DFT results

[r²SCAN and r²SCAN+rVV10] ordered Mg0.4Cd0.2Zn0.4Se [Imm2, #44]: max. EO coefficient r_ij = 2.51 pm/V, max. electro-optic FOM (n³r) = 32.1 pm/V, max. EO figure of merit n³r/ε_r (ε_r parallel to the field) = 3.83 pm/V